DFT results

We ran r2SCAN on Sc₂GeSb [Cmcm] and found that its cell volume per atom is 22.2 A^3/atom.